DFT results

ZrN (zirconium nitride) (space group P6_3/mmc, hexagonal), (10-10) face, 5.5 Å thick film / DFT-PBEsol / surface energy 1.65 J m-2
ordered Ge0.125Si0.875 (space group R3, rhombohedral), neutral antisite silicon on the germanium sublattice (Si_{Ge}), 32 atoms per supercell / vdW-DF-C09 / electronic density of states near the Fermi level (within about 0.4 eV) 0.124 states/eV per atom
AlGa2N3(11-20) (space group P3m1, trigonal), 4.8 Å thick film / DFT-PBE / surface energy 1.95 J m-2
InSbSe2Te, isolated sheet / DFT-PBEsol / a 4.044 Å / mean nearest-neighbour distance 2.829 Å / separation of the outermost nuclei along the surface normal 6.677 Å / average bond length from Se to its 3 closest atoms 2.805 Å
TaNbB2 (space group Amm2) / SevenNet-l3i5 (machine-learned potential) / atomic volume 11.5 Å³ per atom
As2B3Sb(100) (space group Imm2, orthorhombic), 6.9 Å thick film / DFT-PBE (remark: doubtful: it includes the strain energy of another functional's geometry) / surface energy 1.32 J m-2
Al2CuPt(001) (space group P2_1, monoclinic), 9.6 Å thick film / DFT-PBEsol / electronic density of states near the Fermi level (within about 0.2 eV) 0.319 states/eV per atom
ordered GaSe0.625S0.375, isolated sheet / HSE03 / calculated electronic band gap 2.62 eV
Ni2O4Zn (space group I4_1/a, tetragonal) / hybrid DFT (HSE06) / magnetization M 0.29 μB/atom
F6VZr (space group I4/mmm, tetragonal), neutral fluorine self-interstitial (F_{i}), 32 atoms per supercell / DFT-PBEsol (remark: doubtful) / net μ_spin per cell 0.420 Bohr magnetons / highest spin magnetic moment among all atomic sites 2.019 Bohr magnetons
MnP-type chromium phosphide(010) (space group Pnma, orthorhombic), 7.5 Å thick film / DFT (r2SCAN) (remark: doubtful) / surface energy 2.27 J m-2
ordered W0.5Mo0.5SSe (space group Cm, monoclinic), neutral antisite tungsten on the molybdenum sublattice (W_{Mo}) (next to 5 S and 1 Se), vs. pure elements, 24 atoms/cell / PBE+D3(BJ) / ΔEf 0.20 eV
HfZrS4 (space group C2/m), sheet, 1 layer / rev-vdW-DF2 / E_vac − E_CBM 5.42 eV
InGa (space group Pm-3m), (110) surface, 15.0 Å film / DFT (LDA) / vacuum work function 4.27 eV
CHfN2Ti2(110) (space group I4/mmm, tetragonal), 6.6 Å thick film / DFT-PBEsol / mean nearest-neighbour distance 2.082 Å / height difference between the highest and lowest nuclei in the film 4.577 Å / minimum distance between any two atoms 1.990 Å
ScHf2Nb (space group Pmm2), Na substituting for Hf (next to 6 Hf, 2 Nb and 4 Sc), 25% Na / PW91 / electronic density of states near the Fermi level (within about 0.4 eV) 1.052 states/eV per atom
La2Pd2Cd (space group P4/mbm), (101) surface, 3.5 Å film / DFT-PBEsol / vacuum work function 2.65 eV
AlGa2NP2 (space group Cm, monoclinic) / PET-MAD-S 1.6 (machine-learned potential) / E_form -0.56 eV/atom
Fe3InO6 (space group R3, rhombohedral) / DFT-PBEsol / a 5.118 Å / lattice constant c 13.80 Å
C6Ge2Si3Sn (space group P-62m, hexagonal) / rVV10 / density ρ 3.553 g/cm3 / mean nearest-neighbour distance 1.860 Å / a 5.626 Å / lattice constant c 7.166 Å / average bond length from Ge to its 3 closest atoms 1.813 Å / average bond length from Sn to its 3 closest atoms 2.006 Å
Co2Si (space group Pnma), In substituting for Si, 1 in 8 / DFT-PBE / a 4.935 Å / length of lattice vector b 3.766 Å / lattice constant c 7.135 Å / mean distance between the dopant and its 10 nearest neighbours 2.552 Å / volumetric strain based on volume per atom 4.050 %
Al6As3P2Sb(010) (space group Cm, monoclinic), 18.1 Å thick film / PET-OMAD-S (machine-learned potential) / surface energy 0.90 J m-2
ordered Cs0.5Na0.25Li0.25HO (space group Cm, monoclinic) / DFT-PBEsol / conduction-band effective mass 0.50 m_0
TiP (titanium phosphide) (space group P6_3/mmc, hexagonal), (11-20) face, 5.2 Å thick film / DFT (LDA) / electronic density of states near the Fermi level (within about 0.2 eV) 0.616 states/eV per atom